Calculated properties

When a Pd-for-Ge substitution (Pd_Ge) in argutite (germanium oxide) (charge -1, spin 1/2, about C2h symmetry, nucleus: Ge with 6 O at 1.80 to 1.92 Å, 3.47 Å from the atom with the most spin, mean of 4 alike) is calculated with r²SCAN on HSE06 geometries (remark: the isotropic part lacks core polarization), the isotropic component of the germanium-73 hyperfine tensor is -10.5 MHz and the uniaxial part (A∥ − A_iso)/2 of the Ge-73 hyperfine tensor is -0.39 MHz.
When the C interstitial (Cᵢ) in diamond-cubic germanium (#227) (at the measured lattice, charge +1, spin 1/2, about C2v symmetry, nucleus: Ge with 4 Ge at 2.43 to 2.45 Å, 7.04 Å from the atom with the most spin, mean of 4 alike) is calculated with PBEsol on HSE06 geometries (remark: the isotropic part lacks core polarization), the isotropic component of the germanium-73 hyperfine tensor is -1.66 MHz and the uniaxial part (A∥ − A_iso)/2 of the Ge-73 hyperfine tensor is -0.16 MHz.
We ran PBEsol on HSE06 geometries on the Mn interstitial (Mnᵢ) in zinc blende SiGe (#216) (an ordered alloy, charge +1, spin 2, about C3v symmetry, nucleus: Ge with 4 Si at 2.39 to 2.40 Å, 4.9 Å from the atom with the most spin, mean of 3 alike) (remark: the isotropic part lacks core polarization) and found that its isotropic component of the germanium-73 hyperfine tensor is -0.99 MHz and its uniaxial part (A∥ − A_iso)/2 of the Ge-73 hyperfine tensor is -0.41 MHz.